First-principles data

CaYPd4Si2P2 [P4mm], +3% uniaxial strain along [110] / SCAN / D(E) averaged from about 0.2 eV below to about 0.2 eV above EF 0.393 states/eV per atom / E_strain 4.259 meV atom⁻¹ / uniaxial normal stress (compression negative) 2.542 GPa
H2 La2 S1 Te1 [P-3m1] / DD-RSH-CAM / computed band gap 2.6 eV
Ca2 O5 Ti2 [P4/mmm] / r²SCAN / density 3.905 g cm⁻³ / average distance from each atom to its closest neighbor 2.092 Å / unit-cell parameter a 3.874 Å / cell parameter along the c axis 7.250 Å / average distance from the Ca site to its first coordination shell 2.674 Å
Ge1 N2 Ti4 [Cmcm], uniaxially strained by -1.5% along [100] / PET-OMat-S (machine-learned potential) / E_strain 1.395 meV atom⁻¹ / uniaxial normal stress (compression negative) -2.365 GPa
α-NbO2 [I41/a] / PBEsol+DMFT / maximum PM-phase persistent d-shell moment 0.006 μ_B / largest unscreened (instantaneous) d-shell local moment 1.397 μ_B
La1 Na3 Te3 [R-3] / r²SCAN / unit-cell parameter a 8.675 Å / cell parameter along the c axis 22.98 Å / density 3.929 g cm⁻³ / average distance from each atom to its closest neighbor 3.066 Å
Ca2Ag5Al2 [P4/mmm] / HSE06 / computed band gap 0.0 eV
In4Al2NAs5 [P3m1], at 4.5 GPa / GGA-PBEsol / reflectance at 589 nm 33.84 % / RI at 589 nm 3.731 / absorption index k at 589 nm 0.421 / RI at 193 nm 1.289 / absorption index k at 193 nm 2.422